{"formula": "amorphous InGaZnO4 (cooled at 270 K/ps)", "case": "O atom (bonded to 1 Ga and 3 Zn; 3.59 Å from the defect) at interstitial H (charge -1; as a hydroxyl; nearest metals Zn at 2.5 Å, Ga at 2.8 Å, In at 2.9 Å, Zn at 3.0 Å and Ga at 3.1 Å)", "xc": "r²SCAN", "remark": "not checked against measurements; a learned potential made the glass; metals trap two of the electrons, and in HSE06 such forms are almost never as stable as charge +1; includes a lasting rearrangement of the glass; without the cell's charged background, about 0.2 eV higher per unit of positive charge; with the core hole its sign may differ", "initial-state oxygen 1s core-electron binding energy minus its mean value in the film without defects [eV]": 0.30, "change in the atom's initial-state O 1s binding energy on introducing the defect [eV]": 0.11}